DFT results

An Ag interstitial in GaN (gallium(III) nitride) (net spin 1 μB at charge +2 and 0 μB at charge +1) was studied in DD-r2SCAN (remark: such barriers missed their lab check, and real ones can be far lower), where its height of the crossing point above the initial-state minimum in the configuration coordinate diagram, hole capture at q = +1 equals 0.00 eV and its Eb (Marcus), hole capture, q = +1 equals 0.00 eV.

A vacancy of N in wurtzite AlN in P63mc (net spin 0 μB at charge +3 and 1 μB at charge +2) was studied in HISS (remark: such barriers missed their lab check, and real ones can be far lower), where its height of the crossing point above the initial-state minimum in the configuration coordinate diagram, hole capture at q = +2 equals 0.00 eV and its Eb (Marcus), hole capture, q = +2 equals 0.00 eV.

A Ru interstitial in alpha-aluminium oxide in R-3c (net spin 0 μB at charge +2 and 1 μB at charge +1) was studied in DD-r2SCAN (remark: the carrier changes its orbital on the way; from an extrapolated curve; such barriers missed their lab check, and real ones can be far lower), where its classical barrier to electron trapping by the defect in charge state +2, from configuration-coordinate curves equals 0.54 eV.

Within hybrid DFT (HSE06), interstitial Ir in 4H-SiC in P63mc (net spin 1 μB at charge 0 and 0 μB at charge -1) (remark: such barriers missed their lab check, and real ones can be far lower) is found to have a classical barrier to electron trapping by the defect in charge state 0, from configuration-coordinate curves of 0.28 eV, a nonradiative electron capture barrier in the Marcus approximation, charge state 0 before capture of 0.18 eV and an Eb (Marcus), hole capture, q = -1 of 0.97 eV.

The Zr–vacancy complex (Zr_Hf–Va_O) in monoclinic hafnium dioxide (on the O site with 4 Hf neighbours at a mean 2.20 Å, net spin 0 μB at charge 0 and 1 μB at charge -1) was studied in HISS (remark: such barriers missed their lab check, and real ones can be far lower), where its classical barrier to electron trapping by the defect in charge state 0, from configuration-coordinate curves equals 0.00 eV and its nonradiative electron capture barrier in the Marcus approximation, charge state 0 before capture equals 0.01 eV.

An Au interstitial in β-trisilicon tetranitride (net spin 1 μB at charge 0 and 0 μB at charge -1) was studied in HISS (remark: such barriers missed their lab check, and real ones can be far lower), where its classical barrier to electron trapping by the defect in charge state 0, from configuration-coordinate curves equals 0.72 eV and its nonradiative electron capture barrier in the Marcus approximation, charge state 0 before capture equals 0.68 eV.

Se on O's site in InGaZnO4 in P2/m (with its cations ordered, on the O site with 1 Ga + 3 In neighbours at a mean 2.15 Å, net spin 0 μB at charge +4 and 1 μB at charge +3) was studied in HISS (remark: it has rearranged away from the named sites; one charge is never the lowest (negative U); an unsure charge correction; such barriers missed their lab check, and real ones can be far lower), where its height of the crossing point above the initial-state minimum in the configuration coordinate diagram, hole capture at q = +3 equals 0.00 eV.

Within hybrid DFT (HSE06), a vacant Si site in α-quartz silicon dioxide (net spin 1 μB at charge -1 and 0 μB at charge -2, in a metastable form at charge -1) (remark: one charge is never the lowest (negative U); such barriers missed their lab check, and real ones can be far lower) is found to have a classical barrier to electron trapping by the defect in charge state -1, from configuration-coordinate curves of 1.15 eV, a nonradiative electron capture barrier in the Marcus approximation, charge state -1 before capture of 1.16 eV and an Eb (Marcus), hole capture, q = -2 of 1.18 eV.

Within DFT (r2SCAN), an Os-for-Zr substitution in baddeleyite (zirconium oxide) (net spin 2 μB at charge 0 and 1 μB at charge -1) (remark: the host also self-traps holes; from an extrapolated curve; such barriers missed their lab check, and real ones can be far lower) is found to have a height of the crossing point above the initial-state minimum in the configuration coordinate diagram, hole capture at q = -1 of 1.83 eV.

A vacant O site in monoclinic gallia (on the O site with 3 Ga neighbours at a mean 1.91 Å, net spin 0 μB at charge +2 and 1 μB at charge +1, in a metastable form at charge +2) was studied in DFT (r2SCAN) (remark: one charge is never the lowest (negative U); one vibration describes it poorly; the host also self-traps holes; such barriers missed their lab check, and real ones can be far lower), where its height of the crossing point above the initial-state minimum in the configuration coordinate diagram, hole capture at q = +1 equals 0.07 eV.

Within hybrid DFT (HSE06), the vacancy–Li complex (Va_Si–Li_i) in Si (elemental silicon) (net spin 2 μB at charge +1 and 3 μB at charge 0) (remark: the spin is unsure; one vibration describes it poorly; such barriers missed their lab check, and real ones can be far lower) is found to have a height of the crossing point above the initial-state minimum in the configuration coordinate diagram, hole capture at q = 0 of 0.00 eV and an Eb (Marcus), hole capture, q = 0 of 0.00 eV.